Calculated properties

crystal & symmetry & system & functional & remark & result \\
\hline
HfMnAu4 & P4/mmm & at 16 GPa & r²SCAN & - & unit-cell edge length a 3.377 Å; length of lattice vector c 8.534 Å; volumetric mass density 17.42 g cm⁻³; average nearest-neighbor distance ⟨dNN⟩ 2.761 Å; shortest Hf–neighbor distance in the first coordination shell 2.798 Å; longest Hf–neighbour distance in the first coordination sphere 2.909 Å \\
cubic Ga2Mg6N & Fm-3m, No. 225 & - & PET-OMat-S (machine-learned potential) & - & volume 18.0 Å^3/atom \\
tetragonal LuSi2TaO8 & I-4, No. 82 & - & LDA & - & theoretical direct gap Eg,dir 3.470 eV \\
Na3HgF6 & R3 & at 8 GPa & GGA-PBEsol & without LO-TO splitting & highest optical phonon frequency at Γ 452 cm⁻¹ \\
orthorhombic AlRuMg & Pmmm, No. 47 & - & GGA-PBEsol & - & Poisson's ratio νH in the Hill approximation 0.288; longitudinal sound velocity vl (polycrystalline) 6.085 km s⁻¹; transverse acoustic velocity vT in polycrystalline form 3.323 km s⁻¹; Debye temperature from elastic constants 420.4 K \\
cubic RhHfLiGe & F-43m, No. 216 & - & PBEsol+DMFT & - & max. long-lived d moment (PM state) 0.047 μ_B; largest instantaneous d-electron local moment 1.201 μ_B \\
trigonal Sn2HfSe6 & P-3m1, No. 164 & - & r2SCAN+D3(BJ) & - & unit-cell edge length a 3.799 Å; length of lattice vector c 18.70 Å; volumetric mass density 6.321 g cm⁻³; average nearest-neighbor distance ⟨dNN⟩ 2.695 Å \\
tetragonal ZnAgPt2 & P4/mmm, No. 123 & - & r2SCAN+D3(BJ)-ATM & - & volume 15.0 Å^3/atom \\
rhombohedral PbLa2CdO6 & R3, No. 146 & - & LAK & - & conduction-band effective mass 0.61 m_e \\
cubic BNbO4 & F-43m, No. 216 & - & BEEF-vdW & - & formation energy from the elements -2.52 eV atom⁻¹ \\
CoNiCu2 & I-4m2 & - & GGA-PBEsol & - & net magnetization 0.53 μB/atom \\
SnHfSi2O8 & P2/m & - & GGA-PBEsol & - & transverse acoustic velocity vT in polycrystalline form 4.465 km s⁻¹; Debye temperature from elastic constants 686.0 K \\